Simulation summary

HSE06@PBE gives a 2D form of Hf4S3Se5 [Cm, no. 8] (2 monolayers) a calculated energy gap of 1.38 eV. PBE+D3(BJ) gives HfPtS2Te2 [Pm, no. 6] a lattice parameter a of 6.021 Å, a b lattice parameter of 3.764 Å, a unit cell dimension c of 6.120 Å, a ρ of 8.306 g/cm^3, an avg. NN distance rNN of 2.529 Å and a conventional-cell β of 92.79 degrees. GGA-PBE gives a (11-20) slab of Hg4ZnS5 [R3m, no. 160] (d_slab = 6.2 Å) a calculated direct gap Eg,dir of 1.078 eV. rev-vdW-DF2 predicts that α-molybdenum diboride [P6/mmm, no. 191] has a DOS within ~0.2 eV of EF of 0.496 states/eV per atom and a mean Fermi velocity ⟨vF⟩ of 6.469 10⁵ m/s. GGA-PBE predicts that P_Si (site 2 of 4) in GeSi4 [R-3m, no. 166] (1 of 24 replaced) has a calculated maximum gap around the Fermi energy of 0.344 eV and a calculated HOMO-LUMO gap of 0.000 eV. As measured, Si0.8Ge0.2 (alloy, amorphous) has an optical gap of 1.62 eV (film, hydrogenated (a-Si1-xGex:H), glow discharge). MACE-MPA-0 (machine-learned potential) gives BaSrPI [R3m, no. 160] a formation energy per atom of -1.49 eV atom⁻¹. GGA-PBEsol predicts that a (100) slab of Co2HfSi2 [I4/mmm, no. 139] (d_slab = 5.5 Å) has a vacuum work function of 4.63 eV. RPBE+D3 predicts that a 2D form of BiSbSeTe2 [R3m, no. 160] (2 monolayers) (remark: doubtful) has an E_vac − E_VBM of 4.95 eV.